At the PBEsol level, VFe4AlGe2 (R-3m) shows a volume of 11.2 Å³ per atom.
At the PBEsol level, SnAu2Ba2 (Immm) ((100) in-plane biaxial strain of +3%) (remark: doubtful) shows an energy relative to the unstrained cell of 9.828 meV/atom.
At the LDA level, ScIn2AsS3 (Cm) shows a calculated band gap of 0.90 eV.
According to PBEsol, YB (Cmcm) (remark: without LO-TO splitting) has a highest zone-center phonon frequency of 978 cm⁻¹.
In experiments on Pt2Ga3 (P-3m1), a = 4.23, c = 5.18 Å (Ni2Al3 type, X-ray diffraction). According to r²SCAN, Pt2Ga3 (P-3m1) has a density of 12.17 g/cm³, a mean distance to the nearest neighbour of 2.525 Å, a lattice constant a of 4.244 Å, a lattice constant c of 5.244 Å and a mean distance from the Ga site to its first shell of neighbours of 2.775 Å.
At the r²SCAN level, Mo3Ti3Ge2Si (P-62m) (+1% uniaxial strain parallel to [0001]) (remark: without LO-TO splitting) shows a highest zone-center phonon frequency of 448 cm⁻¹.
At the PBEsol level, CuIr2Y2 (Immm) (-3% uniaxial strain parallel to [010]) shows a calculated band gap of 0.00 eV.
According to MS-B86bl, AlZnCuTi (Pmmm) has a density of states within about 0.2 eV of the Fermi level of 0.661 states/eV per atom and a mean Fermi velocity of 3.799 10⁵ m/s.
At the PBEsol level, ordered Mg0.75Zn0.25O (Pmm2) (under 16 GPa) shows a volume of 10.1 Å³ per atom.
According to LDA+U, ordered Mg0.4Zn0.6Se (R3m) (with the lattice vectors of Mg2Zn3S5) has a calculated smallest direct gap of 2.200 eV.
According to PET-MAD-S 1.6 (machine-learned potential), MoW2TaAs4 (Pmm2) (remark: without LO-TO splitting) has a highest zone-center phonon frequency of 283 cm⁻¹.
At the PBEsol level, La2CF2 (P-3m1) (remark: without LO-TO splitting) shows a highest zone-center phonon frequency of 465 cm⁻¹.